First-principles data

[PBEsol+D3] MgSe [R3m]: mean atomic volume = 26 Å³ per atom
[DFT-PBEsol] Ge3N4 [P31c], +1.2% uniaxial strain along [11-20]: mean atomic volume = 13 Å³ per atom